Calculated properties

orthorhombic VCoGe [Pnma, no. 62], (100) surface, slab thickness = 11.9 Å by GGA-PBEsol → E_surf 2.36 J/m^2
hexagonal TiRhP [P-62m, no. 189], (10-10) surface, slab thickness = 10.8 Å by r²SCAN (remark: doubtful: it includes the strain energy of another functional's geometry) → E_surf 2.36 J/m^2
TiVAs [P4/nmm], (100) surface, 5.3 Å film by r²SCAN+D3(BJ)+SOC → E_surf 2.57 J/m^2
Co4AgAl5 [P4/mmm], (110) surface, 8.0 Å film by PET-OMat-S (machine-learned potential) → E_surf 1.79 J/m^2
cubic cobalt phosphoselenide [P2_13, no. 198], (001) surface, slab thickness = 13.8 Å by r²SCAN → E_surf 1.14 J/m^2
tetragonal Mg4In3Ga [P4/mmm, no. 123], (110) surface, slab thickness = 11.3 Å by HSE12 (remark: doubtful: it includes the strain energy of another functional's geometry) → E_surf 0.67 J/m^2
tetragonal Ti2Au3 [P4/nmm, no. 129], (100) surface, slab thickness = 10.1 Å by MACE-MPA-0 (machine-learned potential) → E_surf 1.52 J/m^2
tetragonal TaPt [P4/mmm, no. 123], (110) surface, slab thickness = 17.8 Å by EAM (force field) → E_surf 1.99 J/m^2
Sr2NiCu [P63/mmc], (10-10) surface, 10.8 Å film by GGA-PBEsol → E_surf 0.84 J/m^2
BiSeI [Pnma], (010) surface, 8.5 Å film by GGA-PBEsol → E_surf 0.31 J/m^2
trigonal CdGeTeO6 [P312, no. 149], (11-20) surface, slab thickness = 7.6 Å by r²SCAN → E_surf 1.48 J/m^2
tetragonal Ba4Sr4Ca5 [I4/m, no. 87], (101) surface, slab thickness = 16.5 Å by HSE (remark: doubtful: it includes the strain energy of another functional's geometry) → E_surf 0.41 J/m^2
trigonal Ti2SnO6 [P-31m, no. 162], (11-20) surface, slab thickness = 10.0 Å by r²SCAN+D3(BJ)-ATM → E_surf 1.40 J/m^2
La3Sb2S [P-3m1], (10-10) surface, 15.3 Å film by r²SCAN → E_surf 1.29 J/m^2
tetragonal Pd4Ag3Ga [I4/mmm, no. 139], (100) surface, slab thickness = 8.3 Å by MACE-MPA-0 (machine-learned potential) → E_surf 1.02 J/m^2
orthorhombic Ca2YAu3 [Cmmm, no. 65], (010) surface, slab thickness = 7.6 Å by DFT-LDA → E_surf 1.01 J/m^2
cubic ZrCu2In [Fm-3m, no. 225], (110) surface, slab thickness = 4.5 Å by GGA-PBEsol → E_surf 1.55 J/m^2
Ag2MnCr2S6 [C2/m], (110) surface, 10.1 Å film by GGA-PBEsol → E_surf 0.71 J/m^2
orthorhombic yttrium orthoferrite [Pnma, no. 62], (001) surface, slab thickness = 7.7 Å by HSE (remark: doubtful: it includes the strain energy of another functional's geometry) → E_surf 0.55 J/m^2
L12 Pt3In, (311) surface, slab thickness = 7.2 Å by HISS (remark: doubtful: it includes the strain energy of another functional's geometry) → E_surf 1.88 J/m^2
monoclinic strontium orthovanadate [C2, no. 5], (100) surface, slab thickness = 8.7 Å by BLYP (remark: doubtful: it includes the strain energy of another functional's geometry) → E_surf 0.62 J/m^2
tetragonal ScNb2Si2 [P4/mbm, no. 127], (100) surface, slab thickness = 6.9 Å by r²SCAN → E_surf 2.63 J/m^2
L10 VPt, (101) surface, slab thickness = 6.6 Å by MEAM (force field) → E_surf 2.33 J/m^2
WC-type HfS [P-6m2], (11-20) surface, 8.4 Å film by HSE (remark: doubtful: it includes the strain energy of another functional's geometry) → E_surf 2.06 J/m^2